Computed values

Calculations on an Ag-on-In substitution in indium gallium zinc oxide (ZnInGaO4) [R3m] with r2SCAN with HSE06 band edges (remark: less sure for a partly filled d or f shell; the host's gap may be too narrow) yield a transition level above valence band (+2/+1) of 0.58 eV, a transition level below conduction band (+2/+1) of 2.44 eV, a transition level above valence band (+1/0) of 1.07 eV, a transition level below conduction band (+1/0) of 1.95 eV, a transition level above valence band (0/-1) of 2.11 eV and a transition level below conduction band (0/-1) of 0.92 eV.

With HSE, we obtain for the complex formed by a native O interstitial and a Si-on-Hf substitution in baddeleyite-type hafnium oxide (most stable geometry for each charge state) (remark: not checked against measurements) a transition level above valence band (+1/0) of 1.14 eV, a pressure coefficient of the transition level's height above the valence band (+1/0) of 31 meV/GPa and a pressure coefficient of the transition level's depth below the conduction band (+1/0) of -31 meV/GPa.

Calculations on a Ti-on-Si substitution in 4H-silicon carbide (at the k site of Si, total magnetic moment 0 μ_B for q = 0 and 1 μ_B for q = -1) with r²SCAN (remark: one charge would lose its carrier to a band; this method missed its lab check) yield a transition level above valence band (0/-1) of 2.73 eV and a transition level below conduction band (0/-1) of -0.13 eV. Measurements on SiC (4H, P63mc) find a defect level below the conduction band of 0.17 eV (for Ti, acceptor, deeper of two Ti levels) and a defect level below the conduction band of 0.11 eV (for Ti, acceptor, electron trap, one of two levels).

With HSE, we obtain for interstitial C in aluminum nitride (AlN) (remark: a lower state may be missing; the host's gap may be too narrow; this method missed its lab check) a transition level above valence band (0/-1) of 3.74 eV, a transition level below conduction band (0/-1) of 1.85 eV, a transition level above valence band (-1/-2) of 4.27 eV and a transition level below conduction band (-1/-2) of 1.33 eV.